First-principles data

When isolated Mo(ads) on biaxially strained Ru(0001) (ε = −3%, compressive) is calculated with transition-state theory on RPBE with r2SCAN+rVV10's prefactor (remark: not checked against measurements), the jump rate per path along the easiest diffusion direction at 25 °C is 4700 s⁻¹, the jump rate per path along the easiest diffusion direction at 100 °C is 280000 s⁻¹, the jump rate per path along the easiest diffusion direction at 250 °C is 2.9e+07 s⁻¹ and the jump rate per path along the easiest diffusion direction at 400 °C is 3.8e+08 s⁻¹. We ran transition-state theory on r2SCAN+rVV10 on isolated Ir(ads) on biaxially strained Cu(111) (ε = −1.5%, compressive) (remark: not checked against measurements; only a scale, as the barrier is under 3 kT) and found that its jump rate per path along the easiest diffusion direction at 25 °C is 1.6e+11 s⁻¹, its jump rate per path along the easiest diffusion direction at 100 °C is 2.6e+11 s⁻¹, its jump rate per path along the easiest diffusion direction at 250 °C is 4.7e+11 s⁻¹ and its jump rate per path along the easiest diffusion direction at 400 °C is 6.4e+11 s⁻¹. We ran transition-state theory on PBEsol with r2SCAN+rVV10's prefactor on an isolated Cu adatom on W(110) with 25% Ir in the top layer (remark: not checked against measurements; the added element's arrangement is assumed) and found that its jump rate per path along the easiest diffusion direction at 25 °C is 230000 s⁻¹, its jump rate per path along the easiest diffusion direction at 100 °C is 5.5e+06 s⁻¹, its jump rate per path along the easiest diffusion direction at 250 °C is 2.1e+08 s⁻¹ and its jump rate per path along the easiest diffusion direction at 400 °C is 1.6e+09 s⁻¹. When a single Rh adatom on the Rh_0.75Ru_0.25 surface alloy on Rh(111) (alloyed in the top layer only) is calculated with transition-state theory on RPBE with PBEsol's prefactor (remark: not checked against measurements; the added element's arrangement is assumed), the jump rate per path along the easiest diffusion direction at 25 °C is 68000 s⁻¹, the jump rate per path along the easiest diffusion direction at 100 °C is 2.3e+06 s⁻¹, the jump rate per path along the easiest diffusion direction at 250 °C is 1.2e+08 s⁻¹ and the jump rate per path along the easiest diffusion direction at 400 °C is 1.1e+09 s⁻¹.